DFT results

Crystal & Space group & System & Functional & Remark & Result \\
\hline
(0 0 1)-oriented alpha-PbCl$_{2}$ surface & - & 10.0 Å film & DFT-PBEsol & - & conduction band minimum below the vacuum level 4.38 eV \\
Ta$_{3}$WMo$_{2}$ & - & film, in (100) orientation,, about 9 Å thick (on the ordered crystal's own axes), with Cr for the outermost Mo & DFT-PBEsol & - & work function 4.74 eV \\
In$_{5}$AlN$_{5}$As & No. 1 & Ga atom occupying an In lattice site (GaIn) (site 3 of 5), 1 in 10 & hybrid DFT (HSE06) & - & density of electronic states g(E) within roughly 0.4 eV on either side of the Fermi level 0.052 states/eV per atom \\
Sc$_{5}$Pd$_{4}$Si$_{6}$ & No. 12 & W atom occupying a Sc lattice site (WSc) (12-fold site), 1 in 10 & DFT-PBEsol & - & substitution energy 2.75 eV \\
Ir21AlCd2 & Immm & - & GFN1-xTB (tight binding) & doubtful: it includes the strain energy of another functional's geometry & mixing energy relative to Ir$_{7}$Cd and Ir$_{7}$Al in the Fm$\bar{3}$m structure 14.28 meV atom⁻¹ \\
(1 0 0)-oriented InCu$_{3}$Au$_{4}$Sn$_{4}$ surface & No. 12 & 19.9 Å film & PET-OMat-S (machine-learned potential) & - & E$_{surf}$ 0.53 J/m^2 \\
(1 0 0)-oriented Ir$_{5}$Co$_{4}$ surface & No. 139 & 7.8 Å film & optB88-vdW & not the ground state & density of electronic states g(E) within roughly 0.2 eV on either side of the Fermi level 1.518 states/eV per atom; spin polarization near the Fermi level -7.40 %; max. atomic spin moment m$_{s}$ 1.827 Bohr magnetons \\
Y$_{8}$CoIn$_{3}$ & No. 186 & neutral native Y interstitial (Y$_{\mathrm{i}}$), 24-atom cell & DFT (r2SCAN) & - & calculated energy gap between occupied and unoccupied states 0.000 eV \\
(10$\bar{1}$0)-oriented Na3As-type Na$_{3}$P surface & - & 4.3 Å film & PET-OMat-S (machine-learned potential) & - & E$_{surf}$ 0.40 J/m^2 \\
BeCuS$_{2}$ & No. 115 & - & DFT-PBEsol & - & volume per atom 15.4 Å^3/atom \\
AsSeCl & No. 12 & isolated sheet, 1 layer & PBEsol+D3 & - & cleavage energy E$_{cl}$ 0.38 J/m^2 \\
RbNiInCl6 & P312 & - & DFT-PBEsol & doubtful & electron effective mass m* 8.85 m₀ \\